DFT results

RaTaSe3 (P63/mmc) by r2SCAN+rVV10 => D_calc 7.93 g/cm^3, energy relative to the most stable decomposition products -67 meV atom⁻¹, cohesion energy 5.15 eV atom⁻¹, density of states at the Fermi level 0.27 per eV per atom